First-principles data

We ran BLYP on BaZnGa2Al (I-4m2) and found that its DOS near EF (about ±0.2 eV) is 0.347 states/eV per atom.
We ran HISS on Mn5Ge (P-62m) and found that its DOS near EF (about ±0.2 eV) is 0.534 states/eV per atom.
When TaMo2Se6 (Cm) is calculated with OFR2, the DOS near EF (about ±0.2 eV) is 0.387 states/eV per atom.
We ran r2SCAN-L on VNi2Zn3 (P4/mmm) (lattice parameters set to NbNi2Zn3 values) and found that its DOS near EF (about ±0.2 eV) is 0.615 states/eV per atom.
We ran DFT-LDA on Co4Al3Si (R3) (+3.6% shear deformation between [1-100] and [0001]) and found that its DOS near EF (about ±0.2 eV) is 0.820 states/eV per atom.
We ran r²SCAN on RuMo3 (P21/m) and found that its DOS near EF (about ±0.2 eV) is 0.839 states/eV per atom.
We ran HSE on BaAuP (I-4m2) (lattice parameters set to SrAuP values) and found that its DOS near EF (about ±0.2 eV) is 0.066 states/eV per atom.
We ran GGA-PBEsol on D022 Pd3In (ε_biax = -2% in the (001) plane) and found that its DOS near EF (about ±0.2 eV) is 0.527 states/eV per atom, its mean Fermi velocity ⟨vF⟩ is 5.347 10⁵ m/s, its strain energy Es is 5.535 meV/atom and its average in-plane stress (tensile positive) is -2.622 GPa.
We ran GGA-PBEsol on MnFePd2Ni4 (P4/mmm) (ε_biax = -0.5% in the (001) plane) and found that its DOS near EF (about ±0.2 eV) is 0.698 states/eV per atom, its spin polarisation near the Fermi level is -40.04 %, its largest local spin magnetic moment μ_spin is 3.407 μ_B, its strain energy Es is 0.617 meV/atom and its average in-plane stress (tensile positive) is -1.313 GPa.
When HfZrTi2Ni2Ru2 (P-4m2) is calculated with r²SCAN, the DOS near EF (about ±0.2 eV) is 0.922 states/eV per atom, the G_Hill is 43.51 GPa, the Hill-averaged Young's modulus is 120.9 GPa, the elastic constant C11 is 252.1 GPa, the elastic constant C12 is 132.9 GPa and the elastic constant C13 is 163.6 GPa.
We ran optB88-vdW on MoB (I41/amd) and found that its DOS near EF (about ±0.2 eV) is 0.336 states/eV per atom.
When PtAlIn (P4/nmm) (+0.75% [100] uniaxial strain) is calculated with SCAN, the DOS near EF (about ±0.2 eV) is 0.379 states/eV per atom.
We ran HSE on Y3Rh2Au (P4/mmm) (remark: doubtful) and found that its DOS near EF (about ±0.2 eV) is 0.484 states/eV per atom.
We ran r²SCAN on Ta3Co2Mo4 (P-3m1) (on the lattice of Ta3W2Mo4) and found that its DOS near EF (about ±0.2 eV) is 0.820 states/eV per atom, its spin polarisation near the Fermi level is 29.79 % and its largest local spin magnetic moment μ_spin is 1.916 μ_B.
When rock-salt yttrium monosulfide (Fm-3m) is calculated with PBEsol+SOC, the DOS near EF (about ±0.2 eV) is 0.434 states/eV per atom and the mean Fermi velocity ⟨vF⟩ is 9.133 10⁵ m/s.
We ran r²SCAN on Ni2Fe (P2/m) and found that its DOS near EF (about ±0.2 eV) is 0.752 states/eV per atom, its spin polarisation near the Fermi level is -64.64 % and its largest local spin magnetic moment μ_spin is 2.937 μ_B.
When NiSiP2 (P-4m2) (-0.5% biaxial strain in the (001) plane) is calculated with GAM, the DOS near EF (about ±0.2 eV) is 0.403 states/eV per atom, the mean Fermi velocity ⟨vF⟩ is 4.674 10⁵ m/s, the strain energy Es is 0.381 meV/atom and the average in-plane stress (tensile positive) is -0.729 GPa.
We ran GGA-PBEsol on RuPt2AgAl4 (Pmmm) and found that its DOS near EF (about ±0.2 eV) is 0.313 states/eV per atom.
We ran HSE on Rh2Pt7 (P-31m) and found that its DOS near EF (about ±0.2 eV) is 1.423 states/eV per atom.
We ran GGA-PBEsol on PdNi2B (Cmcm) and found that its DOS near EF (about ±0.2 eV) is 0.632 states/eV per atom.
We ran r2SCAN+rVV10 on Zr4C2PSe (P-6m2) and found that its DOS near EF (about ±0.2 eV) is 0.357 states/eV per atom.
When Sr5CaCd4 (P4/mmm) (ε_biax = -1% in the (001) plane) is calculated with DFT-LDA, the DOS near EF (about ±0.2 eV) is 0.772 states/eV per atom.
We ran HISS on Mn3Si (Fm-3m) and found that its DOS near EF (about ±0.2 eV) is 0.414 states/eV per atom, its spin polarisation near the Fermi level is -59.90 % and its largest local spin magnetic moment μ_spin is 4.330 μ_B. As measured, it has an ordered moment of 1.72 μB (D0_3, for Mn, 4.2 K, C site).
When Ga3N2As (I-4m2) is calculated with r²SCAN, the DOS near EF (about ±0.2 eV) is 0.073 states/eV per atom, the G_Hill is 69.75 GPa, the Hill-averaged Young's modulus is 178.2 GPa, the elastic constant C11 is 240.5 GPa, the elastic constant C12 is 67.93 GPa and the elastic constant C13 is 103.9 GPa.
We ran rMS-RPBEl on PdNi2 (P-3m1) (under biaxial strain of +1.5% in the (0001) plane, other dimensions fixed) and found that its DOS near EF (about ±0.2 eV) is 1.207 states/eV per atom, its mean Fermi velocity ⟨vF⟩ is 3.066 10⁵ m/s, its spin polarisation near the Fermi level is -71.65 % and its largest local spin magnetic moment μ_spin is 0.844 μ_B.
We ran r²SCAN on rock-salt gallium(III) phosphide (Fm-3m) and found that its DOS near EF (about ±0.2 eV) is 0.515 states/eV per atom and its mean Fermi velocity ⟨vF⟩ is 8.128 10⁵ m/s.
When Ca3NbAu4 (P4/mmm) is calculated with DFT-LDA, the DOS near EF (about ±0.2 eV) is 0.821 states/eV per atom.
We ran r2SCAN+D3(BJ) on WTi5Al2 (P-4m2) and found that its DOS near EF (about ±0.2 eV) is 1.122 states/eV per atom, its spin polarisation near the Fermi level is 18.64 % and its largest local spin magnetic moment μ_spin is 0.424 μ_B.
When La5P4S (Immm) is calculated with r²SCAN, the DOS near EF (about ±0.2 eV) is 0.229 states/eV per atom, the G_Hill is 47.27 GPa, the Hill-averaged Young's modulus is 117.9 GPa, the Poisson's ratio νH in the Hill approximation is 0.247, the polycrystalline longitudinal sound velocity is 5.233 km/s and the polycrystalline shear wave velocity is 3.032 km/s.
When CdSn3S3Te (R3m) (lattice parameters set to CdZn3S3Te values) is calculated with N12, the DOS near EF (about ±0.2 eV) is 0.521 states/eV per atom.
When Ti3Mo2C2N3 (R3m) is calculated with WC, the DOS near EF (about ±0.2 eV) is 0.449 states/eV per atom.
We ran r²SCAN on CoPt3GeSi3 (Pm) and found that its DOS near EF (about ±0.2 eV) is 0.273 states/eV per atom.